G0W0 with spin-orbit coupling predicts that BiGa<sub>3</sub>O<sub>6</sub>F<sub>2</sub> (space group Cmmm, orthorhombic) has a calculated electronic band gap of 2.48 eV.
DFT-HSE06 predicts that SiTeO<sub>4</sub> (space group P2<sub>1</sub>/m, monoclinic) has a calculated E<sub>g</sub> (direct) of 5.78 eV and a calculated band gap with SOC of 5.26 eV.
DFT-r2SCAN gives GaO (120) (space group Pbca, orthorhombic) an E<sub>surf</sub> of 1.23 J/m².
DFT-HSE06 predicts that NaLi<sub>5</sub>MgTe<sub>4</sub> (space group P2<sub>1</sub>/m, monoclinic) has a calculated E<sub>g</sub> (direct) of 3.21 eV.
r²SCAN+rVV10 gives C<sub>8</sub>H (space group P-3m1, trigonal) a V/N of 5.8 A^3/atom.
DFT-r2SCAN gives Zr<sub>3</sub>Au<sub>4</sub>Sn<sub>4</sub> (100) (space group P-43m, cubic) (remark: may be polar) an E<sub>surf</sub> of 1.28 J/m².
DFT-PBEsol gives LiRuAl<sub>2</sub> (space group P4/mmm, tetragonal) a calculated electronic band gap of 0.00 eV.
DFT-r2SCAN predicts that AgHgCdTe<sub>3</sub> (11-8) (space group C2/m, monoclinic) has an E<sub>surf</sub> of 0.16 J/m².
DFT-r2SCAN gives Mg<sub>7</sub>Nb<sub>2</sub>O<sub>6</sub>N<sub>3</sub> (space group P-3m1, trigonal) a magnetic moment per atom of 0.00 Bohr magnetons per atom.
DFT-r2SCAN gives orthorhombic Pt<sub>3</sub>Si (101) an E<sub>surf</sub> of 1.65 J/m².
DFT-r2SCAN predicts that Cs<sub>4</sub>ZnSe<sub>3</sub> (space group P2<sub>1</sub>/m, monoclinic) has a V/N of 42.6 A^3/atom.
r²SCAN+rVV10 gives ZnSnSbP (space group Cc, monoclinic) a formation energy of -0.15 eV per atom.